Calculated properties

AgAsS2 (P21) | r²SCAN shifted to the HSE06 gap | refractive index at long wavelengths: 2.90 | electronic permittivity: 8.40 | refractive index at 589 nm: 3.34 | birefringence at long wavelengths: 0.335 | birefringence at 589 nm: 0.586 | onset of direct absorption at 1 per μm: 2.05 eV; vs experimental value: AgAsS2 (smithite, C2/c): refractive index = 3.27 (at 589 nm, uncertainty 0.09, strongly birefringent); AgAsS2 (trechmannite, R-3): size of the birefringence = 0.05 (at 589 nm)
Zn3Li4KF12 (#204) | r²SCAN | nearest neighbours (Zn–F): 1.91 Å | nearest neighbours (Li–F): 2.00 Å | nearest neighbours (K–F): 2.74 Å
KYBeF6 (P21/m) | r²SCAN | mean electron mass: 0.85 m_e
C19H13BrO2 (P21) | r²SCAN+rVV10 | energy of formation: -0.09 eV/atom
Ni21Sb2P6 (#225) | r²SCAN | interband ε2 (3 eV): 14 | interband ε2 (5 eV): 6.8
NbTa4Hf (#164) | r²SCAN | states at the Fermi level per eV per atom of its element (Hf 5d): 1.14 | states at the Fermi level per eV per atom of its element (Ta 5d): 1.15 | states at the Fermi level per eV per atom of its element (Nb 4d): 1.14
Pd5Ag3 (Fmmm) | r²SCAN | nearest neighbours (Pd–Pd): 2.76 Å | nearest neighbours (Pd–Ag): 2.77 Å
C10H10F4N3NbO (#9) | r²SCAN+rVV10 | computed least direct gap: 3.14 eV
Y3Sc4 (C2/m) | r²SCAN | magnetisation: 0.032 T | spin polarisation at Fermi level: -12 %
PuGaSrO5 (#15) | HSE06 | computed least direct gap: 2.71 eV
Ga3O3N (R-3m) | r²SCAN shifted to the HSE06 gap | refractive index at 589 nm (across c): 2.04 | refractive index at 589 nm (along c): 2.08
LaFe2Al (Pmma) | r²SCAN | plasma frequency: 2.19 eV | rms Fermi velocity: 2.41 ×10⁵ m/s | resistivity times mean free path: 28.5 ×10⁻¹⁶ Ω m² | lowest plasma frequency: 1.15 eV | highest plasma frequency: 3.05 eV | resistivity times mean free path along best axis: 15.6 ×10⁻¹⁶ Ω m²